{"compound": "gaseous MoH(CO)5", "system": "name: pentacarbonylhydridomolybdenum", "method": "binary-encounter-Bethe (BEB) theory on Hartree-Fock orbitals with an ωB97M-V threshold", "remark": "not checked against measurements; its ionization threshold is unsure; Hartree-Fock's electronic state may differ from DFT's", "peak total electron-impact ionization cross section [Å²]": 17.6, "electron energy at the peak of the ionization cross section [eV]": 91}
{"compound": "SrAu2Al2", "space_group": "P4/nmm", "system": "r2SCAN structure", "method": "HSE06", "product ρλ of resistivity and mean free path (constant mean free path, along a) [×10⁻¹⁶ Ω m²]": 10.9, "product ρλ of resistivity and mean free path (constant mean free path, along c) [×10⁻¹⁶ Ω m²]": 29.7, "product ρλ of resistivity and mean free path (constant mean free path, from the conductivity's mean over directions) [×10⁻¹⁶ Ω m²]": 13.8}
{"compound": "inward migration of hydrogen at the Al/Rh-terminated (110) surface of RhAl", "system": "the most weakly bound atom of an adsorbed layer of 10.6 H atoms/nm² (8 per cell), with the others left on the surface, from its most stable site on the surface to that up to 2.15 Å deep, no tunneling", "method": "rev-vdW-DF2 + harmonic transition-state theory", "remark": "not checked against measurements; rough, as the saddle is mainly a motion of other atoms", "log10 of the rate constant in s⁻¹ (200 °C)": 1.1, "log10 of the rate constant in s⁻¹ (300 °C)": 3.2, "log10 of the rate constant in s⁻¹ (400 °C)": 4.6}
{"compound": "Ru(0001) with a quarter monolayer of atomic oxygen adsorbed at hcp hollows in a (2×2) arrangement", "system": "reacted AlHMe2 (split into CH4Al (on O and Ru) and CH3 (on Ru)), 0.99 nm⁻² coverage", "method": "r2SCAN on r2SCAN+rVV10 geometries", "remark": "other products may be lower", "work function with the adsorbate [eV]": 4.56}
{"compound": "reduced-density amorphous InGaZnO₄ (ρ = 5.24 g cm⁻³)", "system": "Zn atom (neighbours O at 1.93, 1.93, 1.95 and 2.17 Å; nearest metal Ga at 2.85 Å; 2.53 Å from the defect) at interstitial H (charge +1; as a hydroxyl; nearest metals Ga at 2.5 Å, Zn at 2.5 Å, Zn at 2.9 Å, In at 3.1 Å and In at 3.4 Å)", "method": "r2SCAN", "remark": "not checked against measurements; a learned potential made the glass; without the cell's charged background, about 0.2 eV higher per unit of positive charge; with the core hole its sign may differ", "initial-state Zn 1s binding-energy shift (relative to its element's mean in the defect-free film) [eV]": 0.39, "initial-state Zn 1s binding-energy shift (relative to the same atom without the defect) [eV]": -0.41}
{"compound": "otherwise H-covered Si(001)-2×1", "system": "band of the Ge-H stretch of GeH2 bonded to two Si (the lower in wavenumber of 2 such; one mode per cell) at the reacting site before the step Cl* + H* → HCl(g) (with one atom from each of two neighbouring top atoms that aren't dimerised (SiH-Cl and GeH-H); each site atom also has an outer H), 2.4 nm² cell", "method": "PBEsol", "mean length of the stretching bonds [Å]": 1.548}
{"compound": "(100) crystal face of the δ form of ZnCl₂", "system": "reaction Zn* + 2 Cl* + 2 CH4(g) → Zn vacancy + Zn(CH3)2(g) + 2 HCl(g) at a top Zn atom (originally bonded to 4 Cl), lateral cell area of 1.82 nm²", "method": "r2SCAN+rVV10", "remark": "this method missed its lab check on which materials etch", "overall reaction energy per atom removed [eV]": 5.70}
{"compound": "amorphous SiO₂ with one OH group per six Si atoms (Si₃₆O₇₅H₆ model)", "system": "reaction Si-O + HCl → Si-Cl + H-O of one molecule with one Si-O bond, one typical bond, r = 1.59 Å, θ(Si–O–Si) = 172°, nearest neighbors of attacked Si: 4 O, of leaving O: 2 Si", "method": "r2SCAN+rVV10", "remark": "the glass is a bond-switching model", "zero-point correction to the energy of the molecule beside the bond before it reacts (relative to the free gas and the empty glass) [eV]": 0.07}
{"compound": "(0001) surface of In₀.₂₅Ga₀.₇₅N, hydrogen-terminated away from the reaction site", "system": "reaction NH2* + H* → NH3(g) (recombinative desorption) at two neighbouring top atoms (Ga-NH2 and Ga-H), H-covered to 0.75 monolayer, 1.11 nm² periodic surface cell", "method": "RPBE//r2SCAN+rVV10", "remark": "r2SCAN+rVV10 missed its lab check on barriers; one random arrangement of the alloy", "activation barrier [eV]": 1.22, "reverse barrier (from the adsorbed products) [eV]": 0.56, "overall barrier (largest rise from any state to a later one, desorption included) [eV]": 1.67}
{"compound": "adatom on Rh(111)", "system": "reaction RhCl2* + PMe3(g) → RhCl2(PMe3)* at the added Rh atom (originally bonded to 3 Rh), lateral cell area of 1.55 nm²", "method": "rev-vdW-DF2//r2SCAN+rVV10", "remark": "not checked against measurements; a state may be metastable; its electronic state is in doubt; r2SCAN+rVV10's magnetism here may be an artefact", "reaction energy of the ligand's uptake [eV]": -2.09}
{"compound": "amorphous In-Ga oxide (In:Ga = 1:1)", "system": "In atom (bonded to 6 O at 2.14 to 2.23 Å), defect-free, quenched sample 3", "method": "r2SCAN with semicore states", "remark": "such values missed their lab check, which had only other elements; a learned potential made the glass; the sign means little, as η is near 1", "quadrupole coupling C_Q of ¹¹⁵In [MHz]": 115}
{"compound": "amorphous indium gallium zinc oxide with an atomic ratio of In:Ga:Zn = 5:1:3", "system": "In atom (bonded to 4 O; 3.60 Å from the defect) at an O vacancy (charge 0; the missing O was bonded to 1 Ga and 2 Zn; nearest metals Ga at 1.6 Å, Zn at 1.7 Å, Zn at 1.7 Å, Zn at 3.0 Å and Zn at 3.2 Å)", "method": "HSE06 on r2SCAN geometries", "remark": "such values missed their lab check, which had only other elements; a learned potential made the glass", "quadrupole coupling C_Q of ¹¹⁵In [MHz]": -307}
{"compound": "Mo interstitial in a-ZrB₂", "system": "initially placed in the largest voids and relaxed, averaged over sites", "method": "PBEsol on r2SCAN geometries", "remark": "not checked against measurements; a learned potential made the glass", "solution energy (against bulk Mo) [eV]": 0.17}
{"compound": "B19 RhMo", "space_group": "Pmma", "system": "crystal structure from r2SCAN, cell edges b, a, c in order of increasing length", "method": "LAK + Boltzmann transport with a constant mean free path", "remark": "not checked against measurements; the lattice has imaginary phonons at 295 K in one or more functionals", "transverse orbital magnetoresistance Δρ/ρ (averaged over three axes, with field times mean free path at 100 T nm) [%]": 0.87, "transverse orbital magnetoresistance Δρ/ρ (averaged over three axes, with field times mean free path at 1000 T nm) [%]": 20, "longitudinal orbital magnetoresistance Δρ/ρ (averaged over three axes, with field times mean free path at 100 T nm) [%]": 0.29, "longitudinal orbital magnetoresistance Δρ/ρ (averaged over three axes, with field times mean free path at 1000 T nm) [%]": 5.4}
{"compound": "bare GaAs(110)", "system": "surface Ga atom (bonded to 3 As, and to O of the adsorbate; 0.5 Å below the adsorbate-free surface's top heavy atom; one of 2 alike) beside intact adsorbed MoO2Cl2, coverage 0.74 per nm²", "method": "PBEsol ΔSCF on r2SCAN+rVV10 geometries", "remark": "its lab check passed, but had no case like this", "core-level Ga 2p3/2 binding-energy shift (relative to the substrate's own line) [eV]": 0.09}
{"compound": "H-covered InN(0001)-(2×2) surface with N adatoms", "system": "reaction Mg(C5H5)2(g) + H* → MgC5H5* + C5H6(g) (exchange with a surface group; the molecule's C atom bonds to the surface group's H atom, and the rest of the molecule stays on the surface) at a surface N adatom, 1.30 nm² slab cell", "method": "RPBE//r2SCAN+rVV10", "remark": "not checked against measurements", "adsorption energy before reaction (negative if bound) [eV]": 0.38, "reaction energy (from the separated reactants to the separated products) [eV]": 0.73, "reaction energy (from the separated reactants to the adsorbed products, before desorption) [eV]": 1.23, "desorption energy of the gaseous product [eV]": -0.51}